According to PBE+D3(BJ), RbO4Cl (F-43m) (on the lattice of CsO4Cl) has a theoretical electronic band gap of 5.1 eV.
At the r2SCAN level, InAlPSb (Pmm2) (-0.75% biaxial strain in the (010) plane) shows a theoretical electronic band gap of 0.5 eV.
At the mBJ level, Ga3Al3As5Sb (Cm) (-1% biaxial strain in the (001) plane) shows a theoretical electronic band gap of 1.3 eV.
According to HSE06@PBE, tetragonal HgMg2SeTe2 (I-4m2) (+3.6% biaxial strain in the (001) plane) has a theoretical electronic band gap of 1.5 eV.
At the PBE level, rhombohedral C4Hf3W (R-3m) (+1.2% biaxial strain in the (11-20) plane) shows a theoretical electronic band gap of 0.0 eV.
According to PBEsol, hexagonal CoSnTi (P63/mmc) has a theoretical electronic band gap of 0.0 eV.
According to PBEsol, monoclinic C8NbTa5V2 (P2/m) (+1.5% uniaxial strain along [100]) has a theoretical electronic band gap of 0.0 eV.
In the lab, unstrained OZn (zinc blende, F-43m) shows a band gap of 3.27 eV. According to LDA, zincblende OZn (+5.4% shear strain between [001] and [110]) has a theoretical electronic band gap of 0.6 eV.
At the revPBE+D3(BJ) level, a freestanding sheet of Cl2Zn (+1% biaxial strain in its plane) shows a theoretical electronic band gap of 4.6 eV.
In experiments on unstrained GaInO3 (β-Ga2O3 type, C2/m), the band gap is 3.3 eV (approximate). According to HSE06@PBE, monoclinic GaInO3 (Cm) (+3% biaxial strain in the (100) plane) has a theoretical electronic band gap of 2.3 eV.
Experimentally, unstrained BP (zinc blende, F-43m) has a band gap of 2.0 eV. According to HSEsol, zinc-blende BP (F-43m) (-1.5% uniaxial strain along [111]) has a theoretical electronic band gap of 1.8 eV.
According to PBEsol, Hf5Ga3 (P63/mcm) (+1.2% biaxial strain in the (0001) plane) has a theoretical electronic band gap of 0.0 eV.